First-principles data

Ru₂CoB (Pnma), (0 0 1)-oriented surface; r²SCAN; vacuum work function 4.91 eV
TiZrS₃ (C2/m); r²SCAN; magnetic moment per atom 0.00 Bohr magnetons per atom
FeIr (Pm-3m); r²SCAN; modulus of elasticity in shear 96 GPa; Young's modulus E 255 GPa
magnesium germanium arsenide (I4̄2d); HSE; calculated smallest direct gap 1.51 eV